Simulation summary

orthorhombic Pb$_{5}$Cu$_{4}$Nb$_{5}$ (space group Cmmm) | r²SCAN+U | incompressibility 50 GPa
triclinic ordered Sb$_{2}$Se$_{2.25}$S$_{0.75}$ (space group P-1) | r²SCAN+rVV10 | incompressibility 26 GPa